Q: What does r²SCAN give for Be on Si's site in diamond cubic Si (Fd-3m) (charge -2, Td symmetry)?
A: The mean Be–Si distance over 4 neighbors of the defect Be atom in a 64-site cell with one k-point is 2.213 angstrom and the total spin magnetic moment is 0 μ_B.